Calculated properties

According to DFT-PBEsol, Al$_{5}$GaSb$_{3}$As$_{3}$ (Pm) has a computed E$_{g}$ of 0.5 eV.
According to HSE06@PBE, ZrSiC$_{2}$ (P6$_{3}$mc) has a computed E$_{g}$ of 1.6 eV.
At the HSE06@PBE level, orthorhombic zinc monoantimonide (remark: doubtful: the step to a band edge, which was taken from another method's bands, may not hold here) shows a computed E$_{g}$ of 0.5 eV. Measurements on it find a band gap of 0.56 eV (298 K, from conductivity slope or optical absorption edge, not stated which).
According to HSEsol, a slab model of the (110) surface of cesium iodide (thickness of about 11 Å, with substitution of the outermost Cs by Tl) has a computed E$_{g}$ of 3.6 eV.
According to vdW-DF-C09, Sn$_{2}$CdO$_{3}$ (C2/m) has a computed E$_{g}$ of 1.0 eV.
According to HSE06@PBE, CsLiS (P63/mmc) has a computed E$_{g}$ of 3.3 eV.
At the HSEsol level, a (11$\bar{2}$0) slab of PbCdSeTe (P3m1) (11.6 Å slab) shows a computed E$_{g}$ of 1.7 eV.
At the PBE+D3(BJ) level, a (100) slab of matlockite-type BaFI (11.5 Å slab) shows a computed E$_{g}$ of 3.6 eV.